r2SCAN run on tetragonal MoCr4 (#87) finished: Bader partial charge averaged over Mo sites = -0.44 e, Bader partial charge averaged over Cr sites = 0.11 e
r2SCAN run on Ni6BAs2 (P-62m) finished: Bader partial charge averaged over Ni sites = 0.14 e, Bader partial charge averaged over B sites = -0.28 e, Bader partial charge averaged over As sites = -0.27 e
r2SCAN run on rhombohedral Sr2Eu(PO4)2 (#166) finished: Bader partial charge averaged over Sr sites = 1.67 e, Bader partial charge averaged over Eu sites = 1.66 e, Bader partial charge averaged over P sites = 3.86 e, Bader partial charge averaged over O sites = -1.59 e
r2SCAN+rVV10 run on rhombohedral Cs4RbK3Cl8 (#166) finished: Bader partial charge averaged over Cs sites = 0.85 e, Bader partial charge averaged over Rb sites = 0.85 e, Bader partial charge averaged over K sites = 0.86 e, Bader partial charge averaged over Cl sites = -0.85 e
r2SCAN+rVV10 run on monoclinic CsRaPSe4 (#11) finished: Bader partial charge averaged over Cs sites = 0.82 e, Bader partial charge averaged over Ra sites = 1.50 e, Bader partial charge averaged over P sites = 0.54 e, Bader partial charge averaged over Se sites = -0.72 e
r2SCAN run on tetragonal HfTiAs (#129) finished: Bader partial charge averaged over Hf sites = 1.22 e, Bader partial charge averaged over Ti sites = 0.74 e, Bader partial charge averaged over As sites = -1.96 e
r2SCAN run on orthorhombic TaVMo6 (#65) finished: Bader partial charge averaged over Ta sites = 0.57 e, Bader partial charge averaged over V sites = 0.76 e, Bader partial charge averaged over Mo sites = -0.22 e
r2SCAN+rVV10 run on tetragonal Cs4Sn3Br10 (#139) finished: Bader partial charge averaged over Cs sites = 0.88 e, Bader partial charge averaged over Sn sites = 1.17 e, Bader partial charge averaged over Br sites = -0.70 e
r2SCAN+U run on tetragonal Na2FeF6 (#139) finished: Bader partial charge averaged over Na sites = 0.93 e, Bader partial charge averaged over Fe sites = 2.20 e, Bader partial charge averaged over F sites = -0.68 e
r2SCAN run on trigonal K2OsCdH6 (#164) finished: Bader partial charge averaged over K sites = 0.82 e, Bader partial charge averaged over Os sites = 0.15 e, Bader partial charge averaged over Cd sites = 0.60 e, Bader partial charge averaged over H sites = -0.40 e
r2SCAN+rVV10 run on rock-salt thallium(I) chloride (#225) finished: Bader partial charge averaged over Tl sites = 0.73 e, Bader partial charge averaged over Cl sites = -0.73 e
r2SCAN+rVV10 run on NaOsH2Br8 (C2/m) finished: Bader partial charge averaged over Na sites = 0.87 e, Bader partial charge averaged over Os sites = 1.28 e, Bader partial charge averaged over H sites = 0.20 e, Bader partial charge averaged over Br sites = -0.32 e